Relaxed structures from a DFT study of S on Te's site at the Te core of the 30° Shockley partial in CdTe (F-43m)

They can include metastable forms and reference structures, such as a clean host or a free molecule. Learned potentials proposed many of the starting structures, and made any amorphous part.

The defect in the dipole's cell (Cd288STe287, charge +3), relaxed in r2SCAN:
576
Lattice="24.8616 -22.7179 1.0841 23.4425 22.7179 -1.3517 0 0 18.5481" pbc="T T T"
Cd 33.177 11.872 -0.656
Cd 17.101 11.761 -0.56
Te 17.136 14.618 -0.553
Te 27.871 7.078 -0.457
Cd 22.463 7.972 -0.456
Cd 30.529 8.054 -0.529
Te 22.472 10.819 -0.492
Te 30.519 10.886 -0.547
Cd 25.146 11.784 -0.489
Te 25.187 14.628 -0.46
Cd 19.828 15.549 -0.471
Cd 27.859 15.601 -0.5
Cd 27.934 4.244 -0.362
Te 19.901 18.399 -0.383
Te 27.942 18.441 -0.409
Cd 22.593 19.362 -0.364
Te 22.796 -0.49 -0.102
Te 30.874 -0.505 -0.139
Cd 25.465 0.453 -0.136
Cd 33.488 0.518 -0.139
Cd 17.198 0.362 -0.017
Cd 22.996 -3.32 0.088
Cd 31.109 -3.343 0.103
Te 20.322 -4.248 0.196
Te 36.633 -4.207 0.199
Cd 20.422 -7.08 0.27
Cd 36.611 -7.09 0.31
Te 17.737 -7.986 0.423
Cd 15.046 -3.094 0.502
Cd 12.427 -7.072 0.628
Cd 39.344 -3.387 0.61
Te 12.449 -4.244 0.736
Te 9.752 -8.018 0.751
Cd 7.172 -3.293 0.868
Te 39.603 -0.509 0.922
Te 47.617 -0.511 0.864
Cd 12.893 0.418 0.876
Cd 44.963 0.455 0.926
S 15.138 -0.65 0.952
Te 7.384 -0.455 0.992
Cd 4.708 0.487 1.081
Te 4.893 3.321 1.306
Cd 7.59 4.262 1.303
Cd 39.953 4.369 1.328
Te 13.018 3.241 1.382
Te 7.657 7.106 1.409
Te 39.925 7.173 1.414
Cd 10.352 8.03 1.479
Cd 37.239 0.754 1.572
Te 37.25 3.51 1.636
Cd 34.529 8.123 1.63
Cd 13.074 11.803 1.62
Cd 15.722 4.125 1.703
Te 15.742 6.987 1.707
Te 34.528 10.94 1.652
Te 31.89 7.113 1.785
Cd 18.425 7.949 1.806
Te 18.44 10.803 1.763
Te 26.497 10.851 1.828
Cd 21.122 11.755 1.823
Cd 29.165 11.821 1.774
Te 21.164 14.605 1.846
Te 29.192 14.658 1.814
Te 21.221 3.259 1.92
Cd 31.927 4.289 1.865
Te 23.836 7.054 1.868
Cd 26.507 8.013 1.857
Cd 23.844 15.567 1.86
Te 23.921 18.411 1.947
Cd 26.599 19.39 1.91
Te 29.297 3.29 1.959
Cd 23.896 4.217 1.963
Te 26.866 -0.5 2.17
Te 34.869 -0.502 2.191
Cd 21.432 0.432 2.22
Cd 29.518 0.465 2.162
Te 18.772 -0.504 2.32
Cd 24.406 -18.458 2.44
Te 24.387 -4.271 2.39
Te 32.502 -4.257 2.434
Cd 27.058 -3.332 2.373
Te 21.726 -19.434 2.519
Te 24.476 -15.623 2.533
Cd 27.156 -14.664 2.488
Te 27.183 -11.823 2.525
Cd 29.865 -10.881 2.521
Te 29.859 -8.034 2.49
Cd 24.466 -7.107 2.496
Cd 32.544 -7.115 2.531
Cd 35.196 -3.369 2.481
Cd 19.004 -3.314 2.545
Cd 19.174 -14.638 2.628
Te 35.244 -11.835 2.585
Cd 21.831 -10.88 2.583
Te 21.792 -8.049 2.563
Te 37.955 -8.047 2.646
Te 19.151 -11.816 2.671
Cd 40.656 -7.157 2.846
Cd 16.415 -7.061 2.775
Te 16.337 -4.235 2.814
Cd 13.769 -10.863 2.863
Te 13.754 -8.039 2.932
Te 40.713 -4.292 2.927
Cd 43.428 -3.375 3.019
Cd 8.414 -7.081 3.078
Cd 11.149 -3.281 3.074
Te 8.477 -4.247 3.185
Te 11.398 -0.451 3.207
Te 43.611 -0.526 3.234
Cd 40.996 0.505 3.246
Cd 8.722 0.492 3.326
Te 3.324 -0.484 3.373
Cd 0.659 0.468 3.448
Te 8.929 3.322 3.63
Te 41.188 3.31 3.629
Cd 11.643 4.225 3.678
Cd 38.583 8.097 3.748
Te 11.691 7.071 3.804
Te 35.893 7.205 3.939
Cd 35.853 4.407 3.969
Cd 14.392 7.966 4.006
Te 14.41 10.828 3.95
Cd 33.169 11.846 3.98
Te 17.126 3.17 4.101
Te 19.785 7.009 4.137
Cd 30.53 8.046 4.106
Te 22.468 10.817 4.144
Te 30.509 10.877 4.088
Cd 17.099 11.759 4.074
Cd 25.143 11.781 4.147
Te 17.134 14.616 4.083
Cd 27.847 15.596 4.135
Te 33.278 3.318 4.19
Cd 19.818 4.162 4.215
Te 27.871 7.079 4.176
Cd 22.465 7.972 4.182
Te 25.177 14.624 4.176
Cd 19.827 15.548 4.164
Te 27.912 18.437 4.226
Te 25.288 3.285 4.284
Cd 27.945 4.248 4.27
Te 19.897 18.398 4.252
Cd 22.588 19.363 4.268
Te 22.896 -0.507 4.491
Te 30.87 -0.506 4.497
Cd 25.546 0.462 4.484
Cd 33.485 0.512 4.498
Cd 28.407 -18.446 4.707
Te 28.428 -4.265 4.701
Cd 23.063 -3.334 4.718
Cd 31.107 -3.344 4.737
Cd 17.603 0.434 4.73
Te 25.723 -19.416 4.753
Cd 20.432 -18.451 4.844
Te 28.489 -15.607 4.804
Cd 31.175 -14.656 4.805
Te 31.213 -11.811 4.843
Cd 25.837 -10.884 4.843
Te 25.815 -8.044 4.816
Cd 28.493 -7.109 4.803
Te 20.409 -4.31 4.802
Te 36.631 -4.204 4.836
Te 20.472 -15.622 4.939
Cd 23.152 -14.667 4.856
Te 23.159 -11.832 4.899
Cd 33.904 -10.881 4.899
Te 33.918 -8.022 4.861
Cd 20.462 -7.141 4.9
Cd 36.608 -7.087 4.948
Cd 17.813 -10.928 5.008
Te 17.798 -8.105 5.018
Te 15.117 -11.804 5.166
Cd 15.094 -3.497 5.247
Cd 39.344 -3.387 5.247
Cd 12.408 -7.14 5.266
Te 9.729 -8.046 5.39
Te 12.401 -4.31 5.388
Cd 7.136 -3.294 5.503
Te 47.616 -0.509 5.491
Te 7.297 -0.454 5.607
Te 39.608 -0.51 5.561
Cd 12.443 0.518 5.648
Cd 44.961 0.457 5.561
Cd 4.633 0.497 5.7
Te 4.873 3.326 5.944
Cd 7.567 4.28 5.939
Te 12.986 3.285 6.031
Cd 39.953 4.361 5.966
Te 7.647 7.119 6.043
Te 15.05 -0.675 6.053
Te 39.926 7.165 6.053
Cd 10.349 8.023 6.122
Cd 37.24 0.749 6.204
Te 37.25 3.505 6.275
Te 15.732 6.978 6.34
Cd 34.527 8.107 6.269
Te 34.52 10.922 6.289
Cd 13.072 11.801 6.257
Cd 15.737 4.115 6.371
Te 31.886 7.107 6.422
Cd 18.416 7.947 6.442
Te 18.436 10.801 6.398
Cd 29.164 11.813 6.413
Te 21.262 3.278 6.548
Cd 31.928 4.285 6.503
Te 23.848 7.068 6.505
Cd 26.52 8.018 6.494
Te 26.496 10.854 6.465
Cd 21.118 11.754 6.459
Te 21.159 14.604 6.483
Te 29.174 14.649 6.451
Cd 23.838 15.566 6.497
Cd 26.582 19.393 6.549
Te 29.298 3.289 6.596
Cd 23.934 4.236 6.592
Te 23.908 18.411 6.585
Te 26.876 -0.495 6.827
Te 34.868 -0.501 6.831
Cd 21.679 0.482 6.833
Cd 29.527 0.465 6.807
Te 19.062 -0.568 6.934
Te 24.407 -4.274 7.044
Cd 27.076 -3.328 7.017
Cd 24.399 -18.455 7.075
Cd 27.15 -14.659 7.123
Te 29.853 -8.031 7.129
Cd 24.476 -7.111 7.14
Te 32.497 -4.254 7.072
Cd 19.126 -3.403 7.149
Cd 35.192 -3.368 7.118
Te 21.72 -19.431 7.157
Te 24.47 -15.619 7.172
Te 27.176 -11.819 7.164
Te 35.243 -11.839 7.224
Cd 21.833 -10.892 7.229
Cd 29.859 -10.878 7.158
Te 21.804 -8.06 7.22
Cd 32.539 -7.112 7.17
Cd 19.179 -14.654 7.275
Te 19.155 -11.835 7.331
Te 37.955 -8.048 7.282
Cd 16.473 -7.329 7.386
Te 16.536 -4.51 7.416
Cd 13.762 -10.899 7.502
Cd 40.655 -7.158 7.483
Te 13.753 -8.076 7.57
Te 40.713 -4.293 7.564
Cd 8.396 -7.107 7.717
Cd 43.428 -3.374 7.657
Cd 11.094 -3.338 7.718
Te 8.425 -4.274 7.817
Te 11.097 -0.496 7.899
Te 43.616 -0.525 7.872
Cd 41 0.505 7.887
Te 3.301 -0.481 8.018
Cd 8.479 0.547 7.987
Cd 0.637 0.468 8.088
Te 8.9 3.345 8.272
Te 41.188 3.311 8.271
Cd 11.635 4.225 8.354
Cd 38.584 8.089 8.387
Te 11.683 7.069 8.455
Cd 35.853 4.403 8.608
Te 35.894 7.201 8.579
Cd 14.389 7.961 8.645
Te 14.409 10.824 8.585
Cd 33.176 11.853 8.618
Te 17.206 3.224 8.719
Cd 30.536 8.051 8.745
Te 30.516 10.881 8.726
Cd 17.097 11.758 8.711
Te 17.134 14.615 8.72
Te 33.277 3.317 8.831
Te 19.803 7.046 8.77
Te 27.878 7.084 8.815
Cd 22.485 7.993 8.82
Te 22.473 10.833 8.782
Cd 25.148 11.787 8.786
Te 25.171 14.628 8.815
Cd 19.826 15.547 8.802
Cd 27.841 15.594 8.776
Te 15.102 -0.694 8.88
Te 25.297 3.291 8.925
Cd 19.885 4.21 8.85
Cd 27.954 4.253 8.909
Te 19.896 18.398 8.891
Te 27.893 18.433 8.865
Cd 22.587 19.364 8.912
Te 30.868 -0.504 9.148
Cd 33.485 0.512 9.141
Te 22.922 -0.497 9.19
Cd 17.732 0.469 9.191
Cd 25.571 0.471 9.154
Cd 28.391 -18.438 9.345
Te 25.711 -19.416 9.39
Te 28.483 -15.601 9.44
Cd 31.169 -14.651 9.446
Cd 28.492 -7.107 9.446
Te 28.428 -4.262 9.352
Cd 23.089 -3.329 9.371
Cd 31.108 -3.341 9.38
Cd 20.432 -18.449 9.488
Cd 23.151 -14.665 9.501
Te 31.211 -11.806 9.479
Cd 25.835 -10.881 9.487
Cd 33.903 -10.88 9.535
Te 25.813 -8.041 9.469
Te 33.917 -8.021 9.497
Te 20.437 -4.303 9.486
Te 36.63 -4.204 9.473
Te 20.471 -15.62 9.595
Te 23.157 -11.829 9.551
Cd 20.471 -7.136 9.551
Cd 36.608 -7.086 9.584
Cd 17.826 -10.953 9.682
Te 17.821 -8.133 9.721
Cd 15.141 -3.515 9.65
Te 15.122 -11.812 9.808
Cd 12.423 -7.117 9.903
Cd 39.343 -3.386 9.884
Te 9.744 -8.038 10.021
Te 12.439 -4.285 10.001
Cd 7.114 -3.307 10.144
Te 47.62 -0.509 10.143
Cd 12.545 0.474 10.145
Te 39.606 -0.509 10.199
Cd 44.965 0.455 10.203
Te 7.214 -0.467 10.296
Cd 4.565 0.506 10.37
Te 13.058 3.228 10.644
Te 4.857 3.331 10.58
Cd 7.549 4.291 10.588
Cd 39.954 4.366 10.607
Te 7.642 7.127 10.685
Te 39.927 7.171 10.697
Cd 10.345 8.03 10.771
Cd 37.243 0.753 10.855
Te 37.251 3.509 10.916
Cd 34.531 8.117 10.907
Te 34.529 10.934 10.927
Cd 13.073 11.802 10.892
Cd 15.798 4.107 11.015
Te 15.74 6.975 10.97
Te 18.437 10.808 11.036
Cd 29.169 11.818 11.049
Cd 31.928 4.288 11.143
Te 23.852 7.068 11.142
Te 31.89 7.112 11.063
Cd 18.419 7.954 11.08
Cd 26.523 8.02 11.133
Te 26.501 10.856 11.103
Cd 21.12 11.759 11.1
Te 21.16 14.608 11.123
Te 29.184 14.654 11.085
Cd 23.84 15.567 11.14
Te 21.261 3.284 11.192
Te 29.298 3.292 11.239
Cd 23.933 4.233 11.233
Te 23.912 18.412 11.227
Cd 26.587 19.391 11.2
Te 26.871 -0.492 11.5
Te 34.869 -0.5 11.471
Cd 21.547 0.467 11.473
Cd 29.523 0.469 11.459
Te 18.897 -0.501 11.562
Cd 24.399 -18.455 11.718
Te 24.401 -4.263 11.712
Te 32.5 -4.254 11.713
Cd 27.072 -3.326 11.668
Te 21.72 -19.433 11.799
Te 24.473 -15.619 11.813
Cd 27.153 -14.66 11.766
Te 27.179 -11.819 11.804
Cd 29.862 -10.878 11.798
Te 29.856 -8.031 11.769
Cd 24.469 -7.101 11.791
Cd 32.541 -7.112 11.808
Cd 35.194 -3.368 11.756
Cd 19.052 -3.334 11.76
Cd 19.178 -14.642 11.931
Te 35.243 -11.835 11.861
Cd 21.83 -10.876 11.879
Te 21.796 -8.043 11.887
Te 37.955 -8.048 11.917
Te 19.154 -11.821 12.016
Cd 16.455 -7.158 12.01
Te 16.426 -4.341 12.004
Cd 13.771 -10.877 12.134
Cd 40.656 -7.158 12.12
Te 13.768 -8.054 12.2
Te 40.713 -4.293 12.201
Cd 8.406 -7.096 12.347
Cd 43.428 -3.376 12.296
Cd 11.116 -3.283 12.333
Te 8.452 -4.263 12.438
Te 11.196 -0.457 12.459
Te 43.615 -0.527 12.511
Cd 41.001 0.506 12.523
Cd 8.559 0.524 12.592
Te 3.303 -0.484 12.705
Cd 0.639 0.467 12.747
Te 8.92 3.336 12.889
Te 41.19 3.312 12.909
Cd 11.664 4.183 12.959
Cd 38.587 8.116 13.026
Te 11.695 7.041 13.076
Cd 35.854 4.417 13.246
Te 35.899 7.216 13.218
Te 14.41 10.824 13.22
Te 14.933 -0.62 13.302
Cd 14.392 7.961 13.272
Cd 33.174 11.856 13.254
Te 17.198 3.237 13.376
Te 19.805 7.052 13.407
Cd 30.531 8.049 13.384
Te 22.479 10.837 13.42
Te 30.515 10.88 13.363
Cd 17.097 11.758 13.35
Cd 25.155 11.792 13.423
Te 17.134 14.615 13.358
Cd 19.826 15.548 13.443
Cd 27.858 15.602 13.413
Te 33.281 3.323 13.47
Cd 19.868 4.212 13.49
Cd 27.941 4.246 13.55
Te 27.873 7.078 13.455
Cd 22.487 7.995 13.456
Te 25.186 14.634 13.452
Te 19.898 18.398 13.53
Te 27.93 18.442 13.502
Te 25.281 3.286 13.57
Cd 22.59 19.361 13.555
Te 22.817 -0.483 13.842
Te 30.874 -0.503 13.79
Cd 25.485 0.46 13.795
Cd 33.489 0.518 13.781
Cd 17.446 0.424 13.868
Te 25.715 -19.417 14.03
Cd 28.396 -18.442 13.994
Te 28.431 -4.264 13.996
Cd 23.026 -3.314 14.013
Cd 31.11 -3.341 14.02
Cd 20.434 -18.449 14.129
Te 28.487 -15.604 14.081
Cd 23.155 -14.662 14.14
Cd 31.172 -14.653 14.094
Te 31.215 -11.808 14.118
Cd 25.84 -10.881 14.126
Te 25.818 -8.041 14.109
Te 33.921 -8.021 14.134
Cd 28.496 -7.107 14.085
Te 20.355 -4.249 14.119
Te 36.633 -4.206 14.11
Te 20.476 -15.62 14.239
Te 23.162 -11.827 14.191
Cd 33.906 -10.879 14.175
Cd 20.431 -7.083 14.193
Cd 36.611 -7.088 14.222
Cd 17.799 -10.841 14.326
Cd 15.055 -3.225 14.293
Te 15.121 -11.783 14.448
Te 17.756 -8.011 14.374
Cd 12.417 -7.109 14.523
Cd 39.344 -3.387 14.521
Te 12.427 -4.285 14.614
Te 9.741 -8.036 14.655
Cd 7.158 -3.294 14.776
Te 39.606 -0.509 14.833
Te 47.616 -0.513 14.792
Cd 12.794 0.445 14.765
Cd 44.961 0.451 14.844
Te 7.332 -0.457 14.949
Cd 4.664 0.493 15.019
Te 4.886 3.326 15.215
Cd 7.585 4.272 15.22
Cd 39.957 4.375 15.242
Te 13.036 3.255 15.291
Te 7.657 7.113 15.321
Te 39.928 7.181 15.33
Cd 10.36 8.016 15.391
Cd 37.246 0.76 15.482
Te 37.254 3.516 15.55
Cd 34.53 8.129 15.545
Cd 13.075 11.798 15.529
Cd 15.75 4.147 15.63
Te 15.741 7.007 15.61
Te 34.531 10.947 15.566
Te 31.891 7.116 15.7
Cd 18.427 7.957 15.72
Te 18.442 10.811 15.675
Te 26.502 10.855 15.74
Cd 21.125 11.761 15.737
Cd 29.17 11.823 15.687
Te 29.198 14.661 15.723
Te 21.23 3.279 15.836
Cd 31.924 4.291 15.78
Te 23.842 7.059 15.781
Cd 26.513 8.016 15.771
Te 21.167 14.61 15.759
Cd 23.847 15.569 15.776
Cd 26.608 19.39 15.832
Te 29.293 3.291 15.876
Cd 23.908 4.222 15.877
Te 23.928 18.413 15.863
Te 26.847 -0.495 16.117
Te 34.878 -0.498 16.107
Cd 21.404 0.457 16.135
Cd 29.502 0.466 16.087
Te 18.72 -0.474 16.247
Te 24.375 -4.261 16.334
Te 32.506 -4.255 16.348
Cd 27.05 -3.328 16.299
Te 21.726 -19.438 16.435
Cd 24.404 -18.459 16.358
Te 24.479 -15.624 16.448
Cd 27.157 -14.663 16.406
Te 27.186 -11.823 16.439
Cd 29.867 -10.881 16.437
Te 29.862 -8.035 16.404
Cd 24.459 -7.098 16.42
Cd 32.546 -7.112 16.444
Cd 35.199 -3.367 16.393
Cd 18.977 -3.299 16.417
Te 35.247 -11.846 16.494
Cd 21.825 -10.86 16.507
Te 21.782 -8.027 16.505
Cd 19.172 -14.613 16.557
Te 19.144 -11.789 16.628
Te 37.956 -8.051 16.555
Cd 16.39 -6.992 16.673
Te 16.291 -4.153 16.68
Cd 13.77 -10.846 16.775
Te 13.749 -8.02 16.842
Cd 40.655 -7.159 16.758
Te 40.712 -4.294 16.838
Cd 43.426 -3.377 16.933
Cd 8.421 -7.08 16.986
Cd 11.162 -3.294 16.962
Te 8.485 -4.246 17.081
Te 11.444 -0.465 17.098
Te 43.608 -0.528 17.149
Cd 8.77 0.494 17.233
Cd 40.996 0.507 17.159
Te 3.332 -0.485 17.325
Cd 0.665 0.466 17.377
Te 8.948 3.324 17.53
Te 41.189 3.313 17.542
Cd 11.67 4.214 17.602
Te 11.7 7.065 17.719
Cd 38.588 8.119 17.659
Cd 35.854 4.418 17.88
Te 35.899 7.217 17.851
Cd 14.398 7.969 17.921
Te 14.412 10.831 17.862
Te 17.123 3.181 17.994
Te 19.784 7.009 18.046
Te 33.281 3.323 18.102
Cd 19.806 4.156 18.132
Te 25.274 3.282 18.207
Cd 28.413 -18.449 18.625
Te 28.43 -4.267 18.616
Te 25.729 -19.418 18.666
Te 28.494 -15.61 18.717
Cd 31.18 -14.66 18.725
Te 25.819 -8.045 18.73
Cd 28.496 -7.11 18.715
Cd 20.433 -18.45 18.758
Cd 23.155 -14.665 18.769
Te 23.164 -11.83 18.81
Te 31.218 -11.814 18.755
Cd 25.841 -10.884 18.756
Cd 33.908 -10.884 18.805
Te 33.922 -8.025 18.77
Te 20.476 -15.621 18.853
Cd 17.79 -10.819 18.939
Te 15.12 -11.779 19.079
